Calculated properties

According to DFT (LDA), YAlPAs (space group R3m) has a calculated minimum vertical band gap of 1.424 eV.

At the DFT-r2SCAN level, a two-dimensional crystal of S1 Se1 Sn1 (-1.2% uniaxial strain along the shortest lattice vector) shows a conduction-band effective mass of 0.34 m0.

At the MACE-MPA-0 (machine-learned potential) level, lanthanum tristannide (space group Pm3̄m) (in the unit cell of LaPb₃) shows a lowest zone-center optical phonon frequency (negative if imaginary) of 26.69 1/cm.

At the DFT-PBE level, a sheet of HfS3 shows an ionization potential (IP) of 6.1 eV.

According to DFT-PBE, Na3 Nb2 O9 Ta1 (space group P3̄m1) (external pressure of 15 GPa) has a relative volume change of -6.697 %.

At the r2SCAN+D3(BJ) level, ordered Cd₀.₅Zn₀.₅S₀.₇₅Se₀.₂₅ (space group R3m) (uniaxial strain ∥ [0001]: -1.5%) shows a conduction-band effective mass of 0.16 m0.

At the DFT-r2SCAN level, a two-dimensional crystal of Ge1 Mg1 O4 Sn2 (remark: doubtful) shows an ionization potential (IP) of 4.8 eV.

As measured, Ag (Fm-3m) has a bulk modulus of 103 GPa (fcc, isothermal). At the CHGNet 0.3.0 (machine-learned potential) level, metallic silver shows a bulk modulus B of 74 GPa.